{"compound": "GdOsB4", "space_group": "Pbam, #55", "method": "DFT-r2SCAN", "DOS at EF with SOC [per eV per atom]": 0.14}
{"compound": "ScHfRh2", "space_group": "P4/mmm, #123", "method": "DFT-r2SCAN", "DOS at EF with SOC [per eV per atom]": 0.74, "E_coh (SOC) [eV per atom]": 6.13}
{"compound": "Au2InSn3", "space_group": "Ibam, #72", "method": "DFT-r2SCAN", "DOS at EF with SOC [per eV per atom]": 0.41}
{"compound": "CoAuSnSe3", "space_group": "Cmcm, #63", "method": "DFT-r2SCAN", "DOS at EF with SOC [per eV per atom]": 0.27}